Computed values

At the DFT (LDA) level, NbTaCSi (space group R3m) shows a DOS near EF (about ±0.2 eV) of 0.674 states/eV per atom and a Fermi velocity averaged over the Fermi surface of 4.956 10⁵ m/s.
At the PBE+D3(BJ) level, zinc-blende InSb (space group F-43m) (-1% uniaxial strain along [001]) shows a strain-induced change in total energy of 0.324 meV per atom and an axial stress under uniaxial loading (tensile positive) of -0.311 GPa.